r2SCAN meta-GGA predicts that the (100) facet of Heusler Co2TaAl (terminated by 2 Co, with TaAl beneath and, on the other side, TaAl-terminated, with 2 Co beneath) has a mean surface energy of 3.23 J/m² and a mean tensile surface stress averaged over directions of 3.6 N/m.

HSE06 hybrid DFT predicts that N migration by the vacancy mechanism in ZnSe (F-43m) (zinc-blende, on Se's site, paired with a vacancy of Se, charge -1) has a migration barrier (in all three dimensions) of 3.04 eV and a top of the highest hop in which the guest moves of 3.04 eV.

r²SCAN with HSE06 band edges gives V_{Zn} in rhombohedral ZnGa4As4S (R3m) a transition level above valence band (0/-1) of 0.04 eV, a transition level below conduction band (0/-1) of 1.39 eV, a transition level above valence band (-1/-2) of 0.15 eV and a transition level below conduction band (-1/-2) of 1.27 eV.

r2SCAN meta-GGA gives the (1-10) facet of triclinic KAlAs2O7 (P-1) (terminated by 2 O, with 2 O and Al beneath) a surface energy of 0.72 J/m2.